r2SCAN (VASP) gives Si_Ag at the (111) intrinsic stacking fault in elemental silver (Fm-3m) a Bader charge of Si at the site nearest the fault plane of 0.0 e, a minimum Si–Ag separation for the site nearest the fault plane of 2.875 Å, an off-site shift Δr(Si) at the site closest to the fault of 0.00 Å, a net atomic charge of Si from Bader analysis, far from the fault of 0.0 e, a minimum Si–Ag distance far from the fault plane of 2.875 Å and a distance of the Si atom from its ideal site in the bulk-like region far from the fault of 0.00 Å.
r2SCAN on r2SCAN+rVV10 geometries predicts that a surface Si atom (bonded to 3 Si, and to C of the adsorbate; 0.4 Å below the adsorbate-free surface's top heavy atom) beside intact adsorbed COS on clean (100) surface of silicon with p(2×2) ordering of buckled dimers (θ = 0.85 nm⁻²) (remark: partly dissociated, with a bond stretched by over 18%) has a Bader charge on Si in the ground state of 0.56 e and an atoms-in-molecules (AIM) charge on Si with the core vacancy present and its charge counted of -0.78 e.
r2SCAN on r2SCAN+rVV10 geometries predicts that a Si atom (bonded to N and 3 C) of intact adsorbed SiMe3(NMe2) on bare Cu(111) (coverage 1.14 per nm²) has a Bader charge on Si in the ground state of 2.85 e.
DFT-r2SCAN predicts that C on Si's site next to N on O's site in alpha-quartz SiO2 (P3221) (charge -1, atom: Si with 1 N at 1.63 Å and 3 O at 1.65 to 1.66 Å, 1.6 Å from the defect) has a ground-state Bader charge of Si of 3.18 e and a change in Si Bader charge relative to the perfect crystal of -0.05 e.
DFT-r2SCAN predicts that the (V_{O} + V_{O}) complex in disilicon dinitride oxide (Cmc21) (charge state 0) (remark: the vacancy's electrons may be shared out unevenly) has a Bader charge of one Si atom 3.5 Å from the defect center of 3.12 e, an average Bader charge of 2 N atoms 3.5 Å from the defect center of -2.30 e, a Bader charge of one Si atom 3.7 Å from the defect center of 3.12 e, an average Bader charge of 2 N atoms 3.7 Å from the defect center of -2.30 e and an average Bader charge of 2 Si atoms 3.8 Å from the defect center of 3.12 e.
r2SCAN on r2SCAN+rVV10 geometries predicts that a Si atom (in H6NSi3; bonded to 2 H and N, and to 2 Mo of the surface; one of 3 alike) of reacted trisilylamine (split into H7NSi3 (on Mo) and 2 × H (on Mo)) on pristine molybdenum (110) substrate (θ = 0.89 nm⁻²) (remark: other products may be lower) has a Bader charge on Si in the ground state of 1.66 e, an atoms-in-molecules (AIM) charge on Si with the core vacancy present and its charge counted of 0.89 e, a ΔN_Bader of the adsorbate (core-hole state minus ground state, overestimates charge transfer) of 1.04 and a difference between the highest and lowest initial-state Si 2p3/2 shifts of like atoms of 0.25 eV.
DFT-r2SCAN predicts that the (N_{i} + H_{i}) complex in 4H-silicon carbide (4H polytype, charge 0, on the C site with 4 Si at 1.88 to 1.90 Å, atom: Si with 1 N at 1.69 Å and 3 C at 1.84 to 1.90 Å, 1.7 Å from the defect) has a ground-state Bader charge of Si of 2.83 e and a change in Si Bader charge relative to the perfect crystal of 0.10 e.
r2SCAN on r2SCAN+rVV10 geometries gives a Si atom (bonded to 2 N and 2 C) of intact adsorbed SiMe2(NMe2)2 on bare AlN(10-10) surface (θ = 1.08 nm⁻²) (remark: at best metastable, as a reacted form is lower) a Bader charge on Si in the ground state of 2.88 e, an atoms-in-molecules (AIM) charge on Si with the core vacancy present and its charge counted of 2.19 e and a ΔN_Bader of the adsorbate (core-hole state minus ground state, overestimates charge transfer) of 0.15.
r2SCAN on r2SCAN+rVV10 geometries gives a Si atom (bonded to 3 H and Si; one of 4 alike) of gaseous neopentasilane (Si5H12) (single molecule in vacuum) a Bader charge on Si in the ground state of 1.91 e and an atoms-in-molecules (AIM) charge on Si with the core vacancy present and its charge counted of 0.90 e.
r2SCAN on r2SCAN+rVV10 geometries predicts that a Si atom (bonded to O and 3 C) of intact adsorbed SiMe3(OH) on uncovered (111) face of CoSi2 with a terminal silicon–cobalt–silicon trilayer (θ = 0.91 nm⁻²) has a Bader charge on Si in the ground state of 2.87 e.
r2SCAN on r2SCAN+rVV10 geometries predicts that a Si atom (in SiH; bonded to H, and to O and 2 Ru of the surface) of reacted SiH3 (split into SiH2 (on O and Ru) and H (on Ru)) on Ru(0001)-(2×2) with 0.25 ML of O in hcp sites (θ = 0.99 nm⁻²) (remark: other products may be lower) has a Bader charge on Si in the ground state of 2.19 e, an atoms-in-molecules (AIM) charge on Si with the core vacancy present and its charge counted of 1.38 e and a ΔN_Bader of the adsorbate (core-hole state minus ground state, overestimates charge transfer) of 1.49.
r2SCAN on r2SCAN+rVV10 geometries gives a Si atom (bonded to N and 3 C) of intact adsorbed SiMe3(NMe2) on pristine cobalt (0001) substrate (θ = 1.19 nm⁻²) (remark: the hole is probably overscreened in this small cell) an atoms-in-molecules (AIM) charge on Si with the core vacancy present and its charge counted of 2.06 e and a ΔN_Bader of the adsorbate (core-hole state minus ground state, overestimates charge transfer) of 0.38.
r2SCAN on r2SCAN+rVV10 geometries predicts that a surface Si atom (bonded to 4 Ni and Si, and to Ga of the adsorbate; 0.2 Å above the adsorbate-free surface's top heavy atom; one of 2 alike) beside reacted GaCl3 (split into Cl2Ga (on Ni and Si) and Cl (on Si)) on bare NiSi(010), in the setting Pnma, whose b is the shortest axis (coverage 0.89 per nm²) (remark: the thin slab distorts; the surface is metastable, as it has a lower form; other products may be lower) has a Bader charge on Si in the ground state of 0.17 e and an atoms-in-molecules (AIM) charge on Si with the core vacancy present and its charge counted of -0.59 e.
r2SCAN (VASP) predicts that Si on As's site at the intrinsic stacking fault on (111) in GaAs (F-43m) (charge -1) has a Bader charge of Si at the site nearest the fault plane of -0.1 e, a minimum Si–Ga separation for the site nearest the fault plane of 2.379 Å, an off-site shift Δr(Si) at the site closest to the fault of 0.00 Å, a net atomic charge of Si from Bader analysis, far from the fault of -0.1 e, a minimum Si–Ga distance far from the fault plane of 2.375 Å and a distance of the Si atom from its ideal site in the bulk-like region far from the fault of 0.00 Å.
r2SCAN on r2SCAN+rVV10 geometries predicts that a surface Si atom (bonded to 2 Si and 4 Ti, and to Si of the adsorbate; 0.1 Å above the adsorbate-free surface's top heavy atom) beside reacted SiHCl3 (split into Cl2HSi (on Si and Ti) and Cl (on Ti)) on clean (001)-oriented C54 TiSi2 surface (θ = 0.64 nm⁻²) (remark: the thin slab distorts; the surface is metastable, as it has a lower form; other products may be lower) has a Bader charge on Si in the ground state of -0.16 e and an atoms-in-molecules (AIM) charge on Si with the core vacancy present and its charge counted of -1.05 e.
r2SCAN on r2SCAN+rVV10 geometries predicts that a Si atom (bonded to 3 Cl and Si, and to 2 O of the surface) of intact adsorbed Si2Cl6 on a-InGaZnO4 (6.9 OH/nm²) (θ = 0.86 nm⁻²) (remark: one small patch, and a learned potential made the glass; the surface is metastable, as it has a lower form; at best metastable, as a reacted form is lower; a bond of the surface opens) has a Bader charge on Si in the ground state of 2.73 e, an atoms-in-molecules (AIM) charge on Si with the core vacancy present and its charge counted of 1.89 e and a ΔN_Bader of the adsorbate (core-hole state minus ground state, overestimates charge transfer) of 0.38.
r2SCAN on r2SCAN+rVV10 geometries gives a Si atom (in CH3Cl2Si; bonded to C and 2 Cl, and to Ni of the surface) of reacted SiMeCl3 (split into CH3Cl2Si (on Ni) and Cl (on Al and Ni)) on bare NiAl(110) surface (θ = 1.08 nm⁻²) (remark: other products may be lower) a Bader charge on Si in the ground state of 2.01 e, an atoms-in-molecules (AIM) charge on Si with the core vacancy present and its charge counted of 1.12 e and a ΔN_Bader of the adsorbate (core-hole state minus ground state, overestimates charge transfer) of 1.06.
r2SCAN on r2SCAN+rVV10 geometries predicts that a Si atom (in C3H9Si; bonded to 3 C, and to N of the surface) of the adsorbed product of the step SiMe3(NMe2) → SiMe3* + NMe2* on bare GaN(10-10) surface (θ = 1.01 nm⁻²) (remark: the product may have lower forms) has a Bader charge on Si in the ground state of 2.83 e, an atoms-in-molecules (AIM) charge on Si with the core vacancy present and its charge counted of 2.04 e and a ΔN_Bader of the adsorbate (core-hole state minus ground state, overestimates charge transfer) of 0.38.
DFT-r2SCAN gives the Pt_{i} defect in β-silicon nitride (charge state -2) an average Bader charge of 3 Si atoms 2.5 Å from the defect center of 2.97 e, an average Bader charge of 3 N atoms 2.7 Å from the defect center of -2.28 e, an average Bader charge of 6 N atoms 3.0 Å from the defect center of -2.30 e, an average Bader charge of 3 Si atoms 3.1 Å from the defect center of 3.07 e and an average Bader charge of 2 N atoms 4.3 Å from the defect center of -2.29 e.
r2SCAN on r2SCAN+rVV10 geometries gives a Si atom (in C3H9Si; bonded to 3 C, and to Ta of the surface) of reacted SiMe3Cl (split into C3H9Si (on Ta) and Cl (on Ta)) on structurally distorted (100)-oriented cubic TaN with a bare surface (θ = 0.65 nm⁻²) (remark: the thin slab distorts; the surface is metastable, as it has a lower form; other products may be lower) a Bader charge on Si in the ground state of 1.86 e, an atoms-in-molecules (AIM) charge on Si with the core vacancy present and its charge counted of 1.14 e and a ΔN_Bader of the adsorbate (core-hole state minus ground state, overestimates charge transfer) of 0.66.
r2SCAN on r2SCAN+rVV10 geometries predicts that a Si atom (in C3H9Si; bonded to 3 C, and to O of the surface) of the adsorbed product of the step O-H* + SiMe3(NMe2) → O-SiMe3* + HNMe2 on (-111)-oriented monoclinic ZrO2 after surface hydroxylation (4.5 × 10¹⁴ OH/cm² in bridging sites) (θ = 0.75 nm⁻²) (remark: the product may have lower forms) has a Bader charge on Si in the ground state of 2.90 e, an atoms-in-molecules (AIM) charge on Si with the core vacancy present and its charge counted of 2.25 e and a ΔN_Bader of the adsorbate (core-hole state minus ground state, overestimates charge transfer) of 0.24.
DFT-r2SCAN gives vacancy-assisted Si migration in AlN2Ti (I41/amd) (alloy with ordered site occupancy, diffusing atom at a N lattice site, forming a pair with a missing N atom) a silicon Bader net charge in the minimum-energy state of -2.14 e, a magnetic moment of the silicon atom in the minimum-energy configuration of 0.0 μ_B, a relaxation volume Ω_rel of the lowest-energy state of 14.5 Å³, a nearest silicon-aluminum separation in the lowest-energy state of 2.19 Å and a nearest silicon-titanium separation in the lowest-energy state of 2.28 Å.
DFT-r2SCAN gives the (F_{i} + Si_{Ge}) complex in diamond-cubic germanium (Fd-3m) (at the measured lattice, charge -1, atom: Si with 1 F at 1.79 Å and 4 Ge at 2.41 to 2.54 Å, part of the defect) a ground-state Bader charge of Si of 0.97 e.
DFT-r2SCAN gives Si on Ta's site at the top of the slip by 1/2[1-11] on (110) in Ta (Im-3m) a Bader charge of Si at the site nearest the fault plane of -1.17 e, a distance between silicon and its closest atom, for Si on the site nearest the fault plane of 2.725 Å, a net atomic charge of Si from Bader analysis, far from the fault of -1.13 e, a distance between Si and its closest neighboring atom, far from the fault of 2.844 Å and a relaxation volume Ω_rel in the bulk-like region distant from the fault of -4.8 Å³.